Calculations on the vacancy–N complex (V_Si–N_C) in 4H-carborundum (4H polytype, charge -1, spin 1, on the hexagonal site of C and the quasi-cubic site of Si, about Cs symmetry, nucleus: Si with 4 C at 1.82 to 1.92 Å, 3.67 Å from the atom with the most spin) with HSE06 (remark: the isotropic part lacks core polarization) yield a principal ²⁹Si hyperfine value (smallest in size) of 11.4 MHz, a principal ²⁹Si hyperfine value (middle in size) of 11.4 MHz and a principal ²⁹Si hyperfine value (largest in size) of 11.7 MHz. With HSE06, we obtain for B on Si's site next to interstitial Mn in diamond cubic Si (Fd-3m) (charge +1, spin 5/2, about C3v symmetry, nucleus: Si with 4 Si at 2.36 to 2.42 Å and 1 Mn at 2.82 Å, 2.82 Å from the atom with the most spin, mean of 3 alike) (remark: the isotropic part lacks core polarization) a principal ²⁹Si hyperfine value (smallest in size) of -3.79 MHz, a principal ²⁹Si hyperfine value (middle in size) of -4.67 MHz and a principal ²⁹Si hyperfine value (largest in size) of -6.82 MHz. With HSE06, we obtain for a N-on-Si antisite in beta-trisilicon tetranitride (charge 0, spin 1/2, about C1 symmetry, nucleus: Si with 4 N at 1.71 to 1.83 Å, 3.0 Å from the atom with the most spin) (remark: the isotropic part lacks core polarization) a principal ²⁹Si hyperfine value (smallest in size) of -10.5 MHz, a principal ²⁹Si hyperfine value (middle in size) of -10.6 MHz and a principal ²⁹Si hyperfine value (largest in size) of -15.2 MHz. With HSE06, we obtain for the As–As complex (As_Si–As_Si) in α-quartz silicon(IV) oxide (P3_221) (charge +1, spin 1/2, about C1 symmetry, nucleus: Si with 4 O at 1.61 to 1.64 Å, 3.19 Å from the atom with the most spin) (remark: this charge is never the stable one; the isotropic part lacks core polarization) a principal ²⁹Si hyperfine value (smallest in size) of -27.5 MHz, a principal ²⁹Si hyperfine value (middle in size) of -27.5 MHz and a principal ²⁹Si hyperfine value (largest in size) of -34.0 MHz.